Calculated properties

Calculations on AlH2(Me-amd) adsorbed on Ni(111) (Me-amd: N,N'-dimethylacetamidinate) with rev-vdW-DF2 (remark: some starts fell apart, so it may be short-lived) yield a nearest surface Ni distance from adsorbate Al of 2.22 angstrom, a nearest surface Ni distance from adsorbate N of 2.00 angstrom, a nearest surface Ni distance from adsorbate H of 1.56 angstrom, a longest carbon-nitrogen bond length in the adsorbate of 1.47 angstrom, a C–C bond length in the adsorbate of 1.52 angstrom and an Al–N bond length in the adsorbate of 1.85 angstrom.
Calculations on water-induced Si–Sn bond scission in aqueous Si(OH)3-SnH3 (a molecular model of SiGeSn) (3 further explicit waters, in pure water, associative path) with PBE0-D3(BJ)/SMD//B3LYP-D4 (remark: this method missed its lab check) yield an INT3 free energy at 25 °C referenced to infinitely separated reactants (after bond scission, with a new group on the reaction center) of 47.1 kJ mol⁻¹, a TS4 free energy referenced to the infinitely separated reactants (Si–O bond rupture and H transfer, 25 °C) of 57.1 kJ mol⁻¹, a Gibbs energy of the fourth intermediate relative to the separated reactants (with the bond broken and a new group on the center, 25 °C) of 5.2 kJ/mol, a Gibbs free energy of TS5 (H transfer) relative to the separated reactants at 25 °C of 17.4 kJ mol⁻¹ and a relative Gibbs energy of the post-reaction complex (25 °C, separated reactants as zero) of -66.6 kJ mol⁻¹.
Calculations on tricarbonyl(trimethylenemethane)ruthenium adsorbed on a full inhibitor layer of acetylacetone (enol) (bound by Hacac + OH* → C5H7O2* + H2O; 3.3 per nm²) on a-HfO2 slab with 6.7 surface OH per nm² (1.19 nm² cell, gas at 10 Pa) with transition-state theory on rev-vdW-DF2//r2SCAN+rVV10 (remark: not checked against measurements; one patch of a glass that a learned potential made; with estimated vibrations) yield a log₁₀ of the equilibrium fractional surface coverage of the undissociated molecule at 250 °C, reactions excluded of -10.0.
With PBE0-D3(BJ)//ωB97X-D3(BJ), we obtain for gaseous SeS2 (name: selenium disulfide) (remark: this method's mean absolute error is over its lab check's limit) an adiabatic electron affinity (AEA) of 2.66 eV.
With r2SCAN+rVV10, we obtain for ferroelectric orthorhombic (Pca2_1) HfO2(111) sandwiched between short-circuited Al(111) electrodes (6 cation planes thick, fcc Al strained to fit the film, abrupt single-domain model, polarization counted from cubic fluorite) (remark: not checked against measurements) a ratio of the out-of-plane polarization in the middle of the film to that of the bulk of 105 %.
With harmonic transition-state theory on r2SCAN+rVV10//rev-vdW-DF2, we obtain for CH2CHC* → CHCHC* + H* on Ni/Si-terminated NiSi(111) (remark: the same calculation in rev-vdW-DF2 missed its lab check on barriers) a lg(k_fwd/s⁻¹) at 200 °C of 3.1, a lg(k_fwd/s⁻¹) at 300 °C of 4.9, a lg(k_fwd/s⁻¹) at 400 °C of 6.2 and a log10 of the backward rate constant in site⁻¹ s⁻¹ at 300 °C and unit coverages of 1.4.
Calculations on the reaction Ru(tmm)(CO)3 → Ru(tmm)(CO)2* + CO* (Ru(tmm)(CO)3 = tricarbonyl(trimethylenemethane)ruthenium) at a full inhibitor layer of thiophene (bound by thiophene → C4H4S*; 2.5 per nm²) on bare Ru(0001) (1.57 nm² cell) with r2SCAN+rVV10 (remark: not checked against measurements) yield a ΔE, separated reactants → adsorbed products of -1.64 eV.
Calculations on oxygen vacancy in amorphous In–Ga–Zn–O (In:Ga:Zn = 4:2:3) (168-atom sample no. 3) with HSE06 (relaxed in HSE06) (remark: a learned potential made the glass; not checked against measurements; corrected for the glass's own relaxation) yield an effective long-range hopping barrier with the deepest site as energy zero, charge +2 of 1.63 eV.
Calculations on an isolated pair of neutral In and Xe atoms (lowest electronic state found, positive if the Xe end is positive) with scalar-relativistic r2SCAN yield a μ(R = 0.8 Å) of -2.56 D, a μ(R = 0.9 Å) of 1.20 D, a μ(R = 1 Å) of 2.25 D, a μ(R = 1.1 Å) of 3.25 D, a μ(R = 1.2 Å) of 3.84 D and a μ(R = 1.3 Å) of 4.21 D.
With CCSD(T)//PBE0-D3(BJ), we obtain for the gas-phase reaction TaBr4 → TaBr3 + Br (remark: not checked against measurements; a ground state's spin is unsure) a heat of reaction, ΔH, at 298 K of 367.8 kJ mol⁻¹.
With RPBE on r2SCAN+rVV10 geometries, we obtain for bulk monoclinic (P21/c) Hf0.5Zr0.5O2 (ordered alloy, clamped to the polar phase's lattice in its (001) plane, twofold axis a along the polar phase's long axis) (remark: not checked against measurements) an energy relative to the polar phase at that lattice of -74 meV per formula unit.
Calculations on an O atom (bonded to 3 Ga; 3.64 Å from the defect) at interstitial H (charge +1; as a hydroxyl; nearest metals Ga at 2.5 Å, Ga at 2.7 Å, In at 2.8 Å, Ga at 3.3 Å and Ga at 3.9 Å) in InGaZnO4 in a low-density amorphous state at 4.75 g/cm³ with HSE06 on r2SCAN geometries (remark: such values missed their lab check; a learned potential made the glass; includes a lasting rearrangement of the glass) yield a ¹⁷O NMR quadrupolar coupling parameter C_Q of 6.00 MHz.
With r2SCAN + Landauer transport, we obtain for the bcc Mo(110) / 4 atomic planes of bcc Ta(110) / bcc W(110) junction (listed from the bottom up, strained by up to 2.7%, close-packed rows parallel) (remark: this method missed its lab check on sharp joins of pure metals; an idealized interface) a RA product of 1.38 fΩ m², a mean probability of electron backscattering into the lower Mo for incidence from that side of 63.6 %, a mean electron reflectance for downward incidence from the upper W of 49.0 % and a G/A (Landauer) of 0.4071 ×10¹⁵ S/m².
Calculations on the reaction Si-CH3 + NH3 → Si-NH2 + CH4 of one molecule with one Si-CH3 bond in low-k organosilicate glass (SiCOH) with a 1:3 CH3:Si ratio (Si30C10O55H30 supercell) (at one 1.83 Å bond picked as typical, with the attacked Si bonded to 3 O and 1 C, and the leaving C to 3 H and 1 Si at angles of 110°, 111° and 111° to the bond) with r2SCAN+rVV10 (remark: not checked against measurements; the glass is a bond-switching model) yield a pre-reactive complex energy relative to the separated reactants (free molecule and empty glass) of -0.38 eV.
Calculations on MoPt2-type WPt2 (axes a < b < c) with DFT (PBEsol) yield a lattice parameter a of 2.761 angstrom, a b lattice parameter of 3.938 angstrom and a length of lattice vector c of 8.262 angstrom.
Calculations on an ordered monolayer of the amine C12H27N (R-NH2 → RNH2*, R = dodecyl) on clean (001) surface of monoclinic WO3 (3.69 molecules per nm², 2 per cell) with rev-vdW-DF2 (remark: this kind of calculation missed its lab check; such tilts were far too large) yield a mean polar angle of the tail axes w.r.t. the surface normal of 49.5 degrees.